Calculated properties

Formula & Case & Functional & Remark & log₁₀ of the equilibrium monomer fraction on a formula-unit basis at 100 °C & log₁₀ of the equilibrium monomer fraction on a formula-unit basis at 200 °C & log₁₀ of the equilibrium monomer fraction on a formula-unit basis at 300 °C & log₁₀ of the equilibrium monomer fraction on a formula-unit basis at 400 °C \\
\hline
gaseous TiCl4 & 10 Pa in 100 Pa N$_{2}$ & CCSD(T)//PBE0-D3(BJ) & not checked against measurements & 0.0 & 0.0 & 0.0 & 0.0 \\
gaseous TaI5 & 10 Pa in 100 Pa of N2 & PBE0-D3(BJ) & not checked against measurements & 0.0 & 0.0 & 0.0 & 0.0 \\
gaseous TaCl5 & 10 Pa in 100 Pa N$_{2}$ & PBE0-D3(BJ) & not checked against measurements & 0.0 & 0.0 & 0.0 & 0.0 \\
gaseous CoCl2 & 10 Pa in 100 Pa N$_{2}$ & ωB97M(2)//PBE0-D3(BJ) & not checked against measurements; a ground state's spin is unsure & -3.3 & -1.4 & -0.2 & 0.0 \\
gaseous NbF5 & 10 Pa in 100 Pa N$_{2}$ & CCSD(T)//PBE0-D3(BJ) & not checked against measurements & -1.6 & 0.0 & 0.0 & 0.0 \\
gaseous ZrF4 & 10 Pa in 100 Pa N$_{2}$ & CCSD(T)//PBE0-D3(BJ) & not checked against measurements & -1.7 & -0.2 & 0.0 & 0.0 \\
gaseous CuCl & 10 Pa in 100 Pa of N2 & r2SCAN-D4//PBE0-D3(BJ) & not checked against measurements & -21.0 & -14.7 & -10.7 & -7.9 \\
gaseous MoOCl4 & 10 Pa in 100 Pa N$_{2}$ & ωB97M(2)//PBE0-D3(BJ) & not checked against measurements & 0.0 & 0.0 & 0.0 & 0.0 \\
gaseous ScBr3 & 10 Pa in 100 Pa N$_{2}$ & PBE0-D3(BJ) & not checked against measurements & -6.9 & -4.0 & -2.2 & -0.8 \\
gaseous ZrBr4 & 10 Pa in 100 Pa of N2 & PBE0-D3(BJ) & not checked against measurements & 0.0 & 0.0 & 0.0 & 0.0 \\
gaseous RuOF4 & 10 Pa in 100 Pa of N2 & CCSD(T)//PBE0-D3(BJ) & not checked against measurements & 0.0 & 0.0 & 0.0 & 0.0 \\
gaseous HfCl4 & 10 Pa in 100 Pa N$_{2}$ & ωB97M(2)//PBE0-D3(BJ) & not checked against measurements & 0.0 & 0.0 & 0.0 & 0.0 \\
gaseous MoF5 & 10 Pa in 100 Pa N$_{2}$ & ωB97M(2)//PBE0-D3(BJ) & not checked against measurements; a ground state's spin is unsure & -2.8 & -0.2 & 0.0 & 0.0 \\
gaseous MoOF4 & 10 Pa in 100 Pa N$_{2}$ & CCSD(T)//PBE0-D3(BJ) & not checked against measurements & 0.0 & 0.0 & 0.0 & 0.0 \\
gaseous MoBr4 & 10 Pa in 100 Pa N$_{2}$ & ωB97M(2)//PBE0-D3(BJ) & not checked against measurements; a ground state's spin is unsure & 0.0 & 0.0 & 0.0 & 0.0 \\